Computed values

Calculations on an ordered monolayer of the carboxylic acid C19H38O2 (R-COOH → RCOO* + H*, R = octadecyl, H* on a surface anion) on pristine RuO₂(110) (3.4 molecules/nm², 2 per cell) with rev-vdW-DF2 (remark: not checked against measurements; r2SCAN+rVV10's magnetism here may be an artefact; without spin, though the layer may be magnetic) yield a reaction energy per molecule relative to the uncoated surface and gas-phase molecules (negative = favorable) of -3.79 eV and a reaction energy per unit area relative to the uncoated surface and gas-phase molecules (negative = favorable) of -12.9 eV/nm².